Simulation summary

Calculations on NiSb2 (nickel diantimonide) in Fm-3m, No. 225 with PBEsol yield a compression modulus of 98 GPa.
Calculations on ScInGaN3 in P3m1 with PBEsol yield a direction-averaged hole mass mh (harmonic mean) of 0.649 m_e, a G_VRH of 104.8 GPa, a VRH Young's modulus of 268.4 GPa, a c11 of 374.3 GPa and a c12 of 140.5 GPa.
With HISS, we obtain for the strontium europium iridium germanide SrEuIr4Ge4 in Cmmm, No. 65 a magnetic moment per atom of 0.7 μB per atom.
Calculations on the Ta-Ni-Ga compound TaNiGa in P-6m2, No. 187 with PBEsol yield a ΘD (elastic) of 384.1 K.
Calculations on the Cs-K-Au-Bi compound CsKAuBi in Ama2, No. 40 with HSE06 yield a theoretical smallest direct gap of 1.421 eV.
Calculations on the Ni-Co-Sn compound NiCo2Sn2 in P3m1, No. 156 with LDA (VWN) yield an average DOS within approximately ±0.2 eV of the Fermi level of 0.986 states/eV per atom.
Calculations on SrMg2Pt in R3m with r²SCAN yield a bulk resistivity × MFP, basal plane of 12.76 10⁻¹⁶ Ω m² and a ρ0λ along c of 20.52 10⁻¹⁶ Ω m².
Calculations on CuInAl3GaO8 in R3m, No. 160 ((0001) plane strained biaxially by -1%) with HSE06 (remark: without LO-TO splitting) yield a highest phonon wavenumber at q = 0 (without LO–TO splitting) of 799 cm-1.